Crystal  Space group  Functional  Quadrupole splitting of ¹¹⁹Sn [mm/s]
Sn(SO4)Cl2  P4/n  r2SCAN+rVV10  2.17
FKO4SSn  No. 2  r2SCAN+rVV10  1.94
Cs2Sn2O3  I213  r2SCAN+rVV10  1.74
Cs2SnH2F4  I4/mmm  r2SCAN+rVV10  3.45
Gd2I4S2Sn  No. 164  r2SCAN+rVV10  0.06
Eu2F6Sn  No. 164  r2SCAN+rVV10  0.15
malayaite (CaO5SiSn)  -  r2SCAN+rVV10  1.55
CsF3H2Sn  No. 12  r2SCAN+rVV10  4.61
F2OSn  No. 15  r2SCAN+rVV10  2.78